DFT results

When As on O's site in monoclinic ZrO2 (P21/c) (charge 0, spin 1/2, on the O site with 3 Zr at a mean 2.09 Å, about C1 symmetry, nucleus: Zr with 6 O at 2.07 to 2.29 Å and 1 As at 2.53 Å, 2.53 Å from the atom with the most spin) is calculated with DD-PBE0 on HSE06 geometries (remark: this charge is never the stable one; the isotropic part lacks core polarization), the ⁹¹Zr anisotropic hyperfine coupling constant b (A∥ = a + 2b) is -8.64 MHz.